Calculated properties

formula & case & functional & remark & result \\
\hline
reaction Cu(P(CH3)3)(acac)* → Cu(P(CH3)3)* + acac* on Al/Cu-terminated η2-CuAl(001) (axes b < c < a) & acac: acetylacetonate & harmonic transition-state theory on RPBE//rev-vdW-DF2 & - & log10 of the forward rate constant in s⁻¹ (200 °C) 11.5; log10 of the forward rate constant in s⁻¹ (300 °C) 11.7; log10 of the forward rate constant in s⁻¹ (400 °C) 11.8; log10 of the backward rate constant in s⁻¹ (300 °C, per site at unit coverages) 3.3; log10 of the reaction probability per collision from the gas (300 °C) 0.0 \\
elementary step *N2O → *NO + *N on Rh(111) in the presence of 1.9 adsorbed MeCp per nm² & 1.57 nm² cell & harmonic transition-state theory on r2SCAN+rVV10//rev-vdW-DF2 & the same calculation in rev-vdW-DF2 missed its lab check on clean surfaces' barriers; the slab's lower magnetic state isn't used & log10 of the forward rate constant in s⁻¹ (200 °C) 9.4; log10 of the forward rate constant in s⁻¹ (300 °C) 9.9; log10 of the forward rate constant in s⁻¹ (400 °C) 10.3; log10 of the backward rate constant in s⁻¹ (300 °C, per site at unit coverages) -6.1; log10 of the reaction probability per collision from the gas (300 °C, if the layer doesn't block it) 0.0 \\